crystal	symmetry	theory	450 nm reflectance [%]	550 nm reflectance [%]	633 nm reflectance [%]	650 nm reflectance [%]
La$_2$AgSe	Cmcm, no. 63	r²SCAN+rVV10	34	36	45	48
Sc$_4$RuIr	P4/mmm, no. 123	r²SCAN	38	43	52	53
Hf$_2$CrAl	P4/mmm, no. 123	r²SCAN	58	53	52	52
Zr$_3$Pt	Cmcm, no. 63	r²SCAN	57	60	61	61
LaCuZn$_2$	Cmcm, no. 63	r²SCAN	60	65	62	61
Ba$_4$RhAg$_2$	C2/m, no. 12	r²SCAN	50	48	48	48
SrPd7Sb2P2	C2/m	r²SCAN	43	50	56	57
SrRu$_4$Sn$_6$	I$\bar{4}$2m, no. 121	r²SCAN	50	45	43	42
VWMn$_2$	P4/mmm, no. 123	r²SCAN	48	48	49	50
Au6AlBi	P4/mmm	r²SCAN	62	68	74	74
Mg$_5$Zn$_2$Al	P6$_3$/mmc, no. 194	r²SCAN	82	80	78	77
VCoRuZn	F-43m	r²SCAN	69	65	64	64
Sr$_2$ZnPtO$_6$	R$\bar{3}$, no. 148	r²SCAN	14	9	16	17
La$_2$PdAg	P2$_1$/m, no. 11	r²SCAN	42	45	52	53
Nb$_3$V	Fm$\bar{3}$m, no. 225	r²SCAN	57	59	58	57
Sr$_2$Nb$_2$O$_5$N	P4/mmm, no. 123	r²SCAN	12	9	5	4